Calculated properties

With PBEsol on HSE06 geometries, we obtain for a nitrogen–hydrogen defect pair (N_O–Hᵢ) in bixbyite yttrium oxide (charge -1, spin 1/2, about C1 symmetry, nucleus: O with 4 Y at 2.21 to 2.28 Å, 4.42 Å from the atom with the most spin) (remark: this charge is never the stable one) a ¹⁷O isotropic hyperfine coupling constant of -13.0 MHz, an axial component of the ¹⁷O hyperfine tensor, (A∥ − A_iso)/2 of -2.87 MHz, a ¹⁷O NQCC of -0.89 MHz and a site spin magnetisation (Voronoi-cell integration) of 0.058 electrons.
With HSE06, we obtain for a germanium–silicon defect pair (GeZr–SiZr) in m-zirconia (charge -1, spin 1/2, about C1 symmetry, nucleus: O with 3 Zr at 2.12 to 2.19 Å, 2.57 Å from the atom with the most spin) (remark: this charge is never the stable one) a ¹⁷O isotropic hyperfine coupling constant of -72.8 MHz, an axial component of the ¹⁷O hyperfine tensor, (A∥ − A_iso)/2 of -12.8 MHz, a ¹⁷O NQCC of -0.54 MHz, a ηQ of 0.30, a site spin magnetisation (Voronoi-cell integration) of 0.093 electrons and a net s-electron spin within the atom's projector augmented-wave sphere of 0.009 electrons.
Calculations on a carbon–vacancy defect pair (CO–VO) in ferroelectric orthorhombic hafnium oxide (charge +1, spin 1/2, on the O site with 4 Hf at a mean 2.18 Å and the O site with 4 Hf at a mean 2.18 Å, about C1 symmetry, nucleus: O with 3 Hf at 2.03 to 2.13 Å, 2.78 Å from the atom with the most spin) with r²SCAN on HSE06 geometries (remark: this charge is never the stable one; the electron may be partly the host's own; in a test radical the isotropic part was over 25% off the all-electron value) yield a ¹⁷O isotropic hyperfine coupling constant of -15.3 MHz and an axial component of the ¹⁷O hyperfine tensor, (A∥ − A_iso)/2 of -6.99 MHz.
Calculations on manganese incorporated on the germanium sublattice (MnGe) in argutite (germanium dioxide) (charge 0, spin 3/2, about D2h symmetry, nucleus: O with 3 Ge at 1.88 to 1.91 Å, 3.93 Å from the atom with the most spin, mean of 8 alike) with r²SCAN on HSE06 geometries (remark: in a test radical the isotropic part was over 25% off the all-electron value) yield a ¹⁷O isotropic hyperfine coupling constant of -0.38 MHz and an axial component of the ¹⁷O hyperfine tensor, (A∥ − A_iso)/2 of -0.26 MHz.
With r²SCAN on HSE06 geometries, we obtain for rhodium incorporated on the titanium sublattice (RhTi) in tetragonal strontium titanate (space group No. 140) (charge +1, spin 1, about C1 symmetry, nucleus: O with 1 Rh at 1.86 Å, 1 Ti at 2.16 Å and 2 Sr at 2.69 Å, 1.86 Å from the atom with the most spin) (remark: some of the distortion may be the host's own; in a test radical the isotropic part was over 25% off the all-electron value) a ¹⁷O isotropic hyperfine coupling constant of -18.5 MHz and an axial component of the ¹⁷O hyperfine tensor, (A∥ − A_iso)/2 of 12.9 MHz.
With PBEsol on HSE06 geometries, we obtain for a tantalum–vacancy defect pair (TaSn–VSn) in rutile tin dioxide (space group No. 136) (charge -2, spin 1/2, about C1 symmetry, nucleus: O with 3 Sn at 2.07 to 2.08 Å, 2.63 Å from the atom with the most spin) a ¹⁷O isotropic hyperfine coupling constant of -8.18 MHz, an axial component of the ¹⁷O hyperfine tensor, (A∥ − A_iso)/2 of -16.9 MHz, a ¹⁷O NQCC of 4.99 MHz and a site spin magnetisation (Voronoi-cell integration) of 0.104 electrons.
With HSE06, we obtain for a hafnium–phosphorus defect pair (HfSi–PSi) in quartz (silica) (space group No. 154) (charge 0, spin 1/2, about C1 symmetry, nucleus: O with 1 P at 1.58 Å and 1 Hf at 1.98 Å, 1.58 Å from the atom with the most spin) (remark: this charge is never the stable one) a ¹⁷O isotropic hyperfine coupling constant of -11.4 MHz, an axial component of the ¹⁷O hyperfine tensor, (A∥ − A_iso)/2 of -3.28 MHz, a ¹⁷O NQCC of -5.55 MHz, a ηQ of 0.30, a site spin magnetisation (Voronoi-cell integration) of 0.018 electrons and a net s-electron spin within the atom's projector augmented-wave sphere of 0.001 electrons.
With DD-PBE0 on HSE06 geometries, we obtain for Ag on Mg's site in MgO (space group Fm-3m) (charge +1, spin 1, about Oh symmetry, nucleus: O with 5 Mg at 2.11 to 2.13 Å and 1 Ag at 2.15 Å, 2.15 Å from the atom with the most spin, mean of 6 alike) a ¹⁷O isotropic hyperfine coupling constant of -27.9 MHz, an axial component of the ¹⁷O hyperfine tensor, (A∥ − A_iso)/2 of -16.8 MHz, a ¹⁷O NQCC of -4.73 MHz and a site spin magnetisation (Voronoi-cell integration) of 0.188 electrons.
With r²SCAN on HSE06 geometries, we obtain for a hafnium–silicon defect pair (HfAl–SiAl) in θ-alumina (space group No. 12) (charge +1, spin 1/2, on the Al site with 4 O at a mean 1.77 Å and the Al site with 6 O at a mean 1.93 Å, about Cs symmetry, nucleus: O with 1 Si at 1.63 Å and 2 Al at 1.97 Å, 3.4 Å from the atom with the most spin) (remark: this charge is never the stable one; in a test radical the isotropic part was over 25% off the all-electron value) a ¹⁷O isotropic hyperfine coupling constant of -29.4 MHz and an axial component of the ¹⁷O hyperfine tensor, (A∥ − A_iso)/2 of -2.39 MHz.
With DD-PBE0 on HSE06 geometries, we obtain for nickel incorporated on the titanium sublattice (NiTi) in rutile (titanium dioxide) (charge +1, spin 1/2, about C1 symmetry, nucleus: O with 1 Ni at 1.88 Å and 2 Ti at 1.90 to 2.10 Å, 2.6 Å from the atom with the most spin) (remark: this charge is never the stable one; the ground state is unsure) a ¹⁷O isotropic hyperfine coupling constant of -4.15 MHz, an axial component of the ¹⁷O hyperfine tensor, (A∥ − A_iso)/2 of -5.90 MHz, a ¹⁷O NQCC of -7.28 MHz and a site spin magnetisation (Voronoi-cell integration) of 0.028 electrons.
With r²SCAN on HSE06 geometries, we obtain for F on O's site next to Fe on Ga's site in beta-Ga2O3 (space group C2/m) (charge +1, spin 5/2, on the O site with 3 Ga at a mean 1.91 Å and the Ga site with 6 O at a mean 2.00 Å, about C1 symmetry, nucleus: O with 3 Ga at 1.87 to 2.14 Å and 1 Fe at 2.02 Å, 2.02 Å from the atom with the most spin) (remark: in a test radical the isotropic part was over 25% off the all-electron value) a ¹⁷O isotropic hyperfine coupling constant of -11.7 MHz and an axial component of the ¹⁷O hyperfine tensor, (A∥ − A_iso)/2 of -2.95 MHz.
Calculations on a silicon–titanium defect pair (SiHf–TiHf) in hafnon (hafnium silicate) (charge +1, spin 1/2, about C1 symmetry, nucleus: O with 1 Si at 1.56 Å and 1 Hf at 2.01 Å, 2.63 Å from the atom with the most spin) with DD-PBE0 on HSE06 geometries yield a ¹⁷O isotropic hyperfine coupling constant of -4.59 MHz, an axial component of the ¹⁷O hyperfine tensor, (A∥ − A_iso)/2 of -7.37 MHz, a ¹⁷O NQCC of -3.59 MHz and a site spin magnetisation (Voronoi-cell integration) of 0.040 electrons.
With HSE06, we obtain for Y on La's site next to interstitial O in hexagonal La2O3 (space group P-3m1) (charge -1, spin 1/2, about Cs symmetry, nucleus: O with 1 O at 2.09 Å and 5 La at 2.35 to 3.22 Å, 2.09 Å from the atom with the most spin) (remark: this charge is never the stable one) a ¹⁷O isotropic hyperfine coupling constant of -111 MHz, an axial component of the ¹⁷O hyperfine tensor, (A∥ − A_iso)/2 of -66.5 MHz, a ¹⁷O NQCC of -6.59 MHz, a ηQ of 0.16, a site spin magnetisation (Voronoi-cell integration) of 0.421 electrons and a net s-electron spin within the atom's projector augmented-wave sphere of 0.016 electrons.
With r²SCAN on HSE06 geometries, we obtain for a lithium–sulfur defect pair (LiZn–SO) in wurtzite zinc oxide (charge 0, spin 1/2, about Cs symmetry, nucleus: O with 1 Li at 1.88 Å and 3 Zn at 1.94 to 1.95 Å, 3.17 Å from the atom with the most spin) (remark: this charge is never the stable one; in a test radical the isotropic part was over 25% off the all-electron value) a ¹⁷O isotropic hyperfine coupling constant of -12.3 MHz and an axial component of the ¹⁷O hyperfine tensor, (A∥ − A_iso)/2 of -10.2 MHz.
Calculations on La on Hf's site next to a vacancy of O in HfZrO4 (space group Pc) (polar orthorhombic phase, Hf and Zr in alternate (001) planes, charge -2, spin 1/2, on the O site with 2 Hf and 1 Zr at a mean 2.11 Å, about C1 symmetry, nucleus: O with 2 Hf at 2.06 to 2.16 Å and 1 Zr at 2.12 Å, 4.78 Å from the atom with the most spin) with r²SCAN on HSE06 geometries (remark: in a test radical the isotropic part was over 25% off the all-electron value) yield a ¹⁷O isotropic hyperfine coupling constant of -9.29 MHz and an axial component of the ¹⁷O hyperfine tensor, (A∥ − A_iso)/2 of -2.16 MHz.